Calculated properties

bare Mo(110) slab, reaction C4H10N* + H2 → BuNH2 + H* at a full inhibitor layer of butylamine (bound by BuNH2 → C4H10N* + ½ H2; 5.9 per nm²), slab cell with a surface area of 1.54 nm²
functional: r2SCAN+rVV10
Bader net atomic charge of the reacting N at the saddle point: -1.16 e

bare Cu(111) slab, reaction [C3H2N2]H* + HfCl4 → [C3H2N2]HfCl3* + HCl at a full inhibitor layer of imidazole (bound by imidazole → C3H3N2* + ½ H2; 6.1 per nm²), slab cell with a surface area of 1.48 nm²
functional: r2SCAN+rVV10
Bader net atomic charge of the reacting N at the saddle point: -1.26 e
Bader net atomic charge of the reacting H at the saddle point: 0.39 e
Bader net atomic charge of the reacting Hf at the saddle point: 2.40 e
Bader net atomic charge of the reacting Cl at the saddle point: -0.39 e

clean TiN(100), reaction [C2H6N]* + Mo(cht)(CO)3 → [C2H6N]Mo(cht)(CO)2* + CO (Mo(cht)(CO)3 = tricarbonyl(cycloheptatriene)molybdenum) at a full inhibitor layer of bis(dimethylamino)dimethylsilane (bound by SiMe2(NMe2)2 → SiC4H12N* + C2H6N*; 1.1 per nm²), less one molecule per cell,, slab cell with a surface area of 1.78 nm²
functional: r2SCAN+rVV10
remark: a spectator ligand has slipped on or left its metal; an unconfirmed saddle; other bonds change too
Bader net atomic charge of the reacting N at the saddle point: -1.16 e
Bader net atomic charge of the reacting Mo at the saddle point: 1.50 e
Bader net atomic charge of the reacting C at the saddle point: 1.12 e

amorphous HfO2 with no terminating surface groups, reaction [C6H7N]* + HfCl4 → [C6H7N]·HfCl4* at a full inhibitor layer of aniline (bound by aniline → C6H6N* + H*; 1.7 per nm²), slab cell with a surface area of 1.19 nm²
functional: r2SCAN+rVV10
remark: an unconfirmed saddle; one patch of a glass that a learned potential made
Bader net atomic charge of the reacting N at the saddle point: -1.20 e

amorphous Si3N4 with F and NH surface densities of 4.3 and 4.3 nm⁻², respectively, reaction Ru(dmbd)(CO)3 → Ru(dmbd)(CO)2* + CO (Ru(dmbd)(CO)3 = tricarbonyl(2,3-dimethylbutadiene)ruthenium), slab cell with a surface area of 1.16 nm²
functional: r2SCAN+rVV10
remark: an unconfirmed saddle; one patch of a glass that a learned potential made; the slab has a lower form
Bader net atomic charge of the reacting N at the saddle point: -2.35 e
Bader net atomic charge of the reacting Ru at the saddle point: 0.80 e
Bader net atomic charge of the reacting C at the saddle point: 1.16 e

θ-TaN(0001) with a complete NH layer occupying the sites of the next N layer, reaction Mo(CO)6 → Mo(CO)5* + CO, slab cell with a surface area of 0.89 nm²
functional: r2SCAN+rVV10
remark: a structure isn't fully relaxed
Bader net atomic charge of the reacting N at the saddle point: -1.43 e
Bader net atomic charge of the reacting H at the saddle point: 0.35 e
Bader net atomic charge of the reacting Mo at the saddle point: 1.36 e
Bader net atomic charge of the reacting C at the saddle point: 1.15 e

bare W(110) slab, reaction [C6H5N]H* + MoOCl4 → [C6H5N]MoCl4(OH)* at a full inhibitor layer of aniline (bound by aniline → C6H6N* + ½ H2; 2.7 per nm²), slab cell with a surface area of 1.48 nm²
functional: r2SCAN+rVV10
Bader net atomic charge of the reacting N at the saddle point: -1.38 e
Bader net atomic charge of the reacting H at the saddle point: 0.56 e
Bader net atomic charge of the reacting Mo at the saddle point: 1.83 e
Bader net atomic charge of the reacting O at the saddle point: -1.21 e